DFT results

FeB4 (space group Pnnm) by WC => mean density of states in a window of roughly ±0.2 eV centred on EF 0.363 states/eV per atom
zinc oxide, film with its surfaces parallel to the (110) planes, thickness of about 9 Å, with substitution of the outermost Zn by Fe by PBEsol => mean density of states in a window of roughly ±0.2 eV centred on EF 0.392 states/eV per atom, spin polarization ratio near the Fermi energy -95.58 %, maximum spin magnetic moment on a single atom 3.482 Bohr magnetons
Nb5V2 (space group C2/m) by PBEsol => mean density of states in a window of roughly ±0.2 eV centred on EF 1.527 states/eV per atom, VRH shear modulus G 25.58 GPa, VRH-averaged elastic modulus E 73.30 GPa
TaWGe2Si2, film with its surfaces parallel to the (100) planes, approximately 8 Å thick, indexed in the ordered unit cell, with C on the outermost Ge sites by PBEsol => mean density of states in a window of roughly ±0.2 eV centred on EF 0.528 states/eV per atom
rhombohedral GeScSbSe4 (space group R3m, #160), 2D slab, 2 ML by vdW-DF-cx => mean density of states in a window of roughly ±0.2 eV centred on EF 0.363 states/eV per atom
PtNiSe2 (space group R3m), sheet, 4 layers by PBE+D3(BJ) => mean density of states in a window of roughly ±0.2 eV centred on EF 0.573 states/eV per atom
tetragonal VNbO4 (100) (space group I-4m2, #119), 5.8 Å thick by PBE => mean density of states in a window of roughly ±0.2 eV centred on EF 0.262 states/eV per atom, spin polarization ratio near the Fermi energy 38.36 %, maximum spin magnetic moment on a single atom 1.417 Bohr magnetons
orthorhombic Mn2Co (space group Fmmm, #69) by PBEsol => mean density of states in a window of roughly ±0.2 eV centred on EF 1.887 states/eV per atom, average Fermi velocity 2.133 10⁵ m/s, spin polarization ratio near the Fermi energy 12.35 %, maximum spin magnetic moment on a single atom 1.646 Bohr magnetons
rhombohedral PdPtAsI (space group R3m, #160), 2D slab, 3 ML by PBE+D3(BJ) => mean density of states in a window of roughly ±0.2 eV centred on EF 0.424 states/eV per atom
CoNiSi4 (space group R-3m), (11-20) surface, 5.7 Å film by LDA (remark: doubtful) => mean density of states in a window of roughly ±0.2 eV centred on EF 0.562 states/eV per atom
monoclinic TiMoPt2Ni2 (010) (space group Cm, #8), 8.2 Å thick by LDA => mean density of states in a window of roughly ±0.2 eV centred on EF 0.851 states/eV per atom
β-gold monoselenide (010), 3.8 Å thick by PBEsol => mean density of states in a window of roughly ±0.2 eV centred on EF 0.216 states/eV per atom
PtPb, film with its surfaces parallel to the (10-10) planes, thickness of about 11 Å, with substitution of the outermost Pb by Bi by PBEsol (remark: doubtful: the k-mesh, or the interpolation on it, may be too coarse) => mean density of states in a window of roughly ±0.2 eV centred on EF 0.521 states/eV per atom
Ti3GaAl2, film with its surfaces parallel to the (001) planes, ~14 Å thick ({101} of the parent tetragonal lattice) by rev-vdW-DF2 => mean density of states in a window of roughly ±0.2 eV centred on EF 1.091 states/eV per atom
Hf2CN (space group P-3m1) by r2SCAN => mean density of states in a window of roughly ±0.2 eV centred on EF 0.255 states/eV per atom, average Fermi velocity 6.093 10⁵ m/s
hexagonal ZrMoP (10-10) (space group P-62m, #189), 17.9 Å thick by PBE => mean density of states in a window of roughly ±0.2 eV centred on EF 0.503 states/eV per atom
L10 NiFe (space group P4/mmm), (101) surface, 10.3 Å film by PBEsol => mean density of states in a window of roughly ±0.2 eV centred on EF 0.903 states/eV per atom, spin polarization ratio near the Fermi energy -61.40 %, maximum spin magnetic moment on a single atom 2.818 Bohr magnetons
monoclinic TiVGe2Si2 (100) (space group C2, #5), 4.2 Å thick by LDA => mean density of states in a window of roughly ±0.2 eV centred on EF 0.619 states/eV per atom
cubic iron (111) (space group Fm-3m, #225), 15.7 Å thick by r2SCAN (remark: doubtful) => mean density of states in a window of roughly ±0.2 eV centred on EF 1.765 states/eV per atom
SrGa2H2 (space group P-3m1), (11-20) surface, 6.7 Å film by PBE (remark: doubtful) => mean density of states in a window of roughly ±0.2 eV centred on EF 0.491 states/eV per atom
rhombohedral SbGaSe2Te (space group R3m, #160) by LDA => mean density of states in a window of roughly ±0.2 eV centred on EF 0.172 states/eV per atom
cubic Li2AgPb (110) (space group F-43m, #216), 4.7 Å thick by LDA => mean density of states in a window of roughly ±0.2 eV centred on EF 0.448 states/eV per atom
L21 Co2FeAl (110), 4.0 Å thick by PBE => mean density of states in a window of roughly ±0.2 eV centred on EF 0.979 states/eV per atom, spin polarization ratio near the Fermi energy -45.48 %, maximum spin magnetic moment on a single atom 2.558 Bohr magnetons
tetragonal RuCoSi2 (110) (space group P4/mmm, #123), 8.1 Å thick by PBEsol => mean density of states in a window of roughly ±0.2 eV centred on EF 0.391 states/eV per atom
orthorhombic CuAuTe (010) (space group Cmcm, #63), 13.3 Å thick by LDA => mean density of states in a window of roughly ±0.2 eV centred on EF 0.241 states/eV per atom
orthorhombic TiCrSi2 (100) (space group Imm2, #44), 8.9 Å thick by PBE (remark: doubtful) => mean density of states in a window of roughly ±0.2 eV centred on EF 0.693 states/eV per atom
monoclinic TaAsP (space group C2/m, #12) by PBEsol => mean density of states in a window of roughly ±0.2 eV centred on EF 0.102 states/eV per atom, VRH shear modulus G 111.7 GPa, VRH-averaged elastic modulus E 272.6 GPa, ν_VRH 0.221, aggregate compressional wave velocity VP 5.691 km/s, shear sound speed (polycrystalline) 3.407 km/s
orthorhombic copper monotelluride by r²SCAN+D4 => mean density of states in a window of roughly ±0.2 eV centred on EF 0.326 states/eV per atom, average Fermi velocity 7.629 10⁵ m/s
rhombohedral strontium subnitride (11-20) (space group R-3m, #166), 3.8 Å thick by r²SCAN+D3(BJ) (remark: doubtful) => mean density of states in a window of roughly ±0.2 eV centred on EF 0.338 states/eV per atom
monoclinic WGeSi (010) (space group Cm, #8), 9.2 Å thick by PBEsol => mean density of states in a window of roughly ±0.2 eV centred on EF 0.592 states/eV per atom
orthorhombic LaAu (space group Cmcm, #63) by revPBE => mean density of states in a window of roughly ±0.2 eV centred on EF 0.787 states/eV per atom, average Fermi velocity 4.142 10⁵ m/s
orthorhombic IrCuAl2 (110) (space group Cmme, #67), 10.8 Å thick by PBEsol => mean density of states in a window of roughly ±0.2 eV centred on EF 0.316 states/eV per atom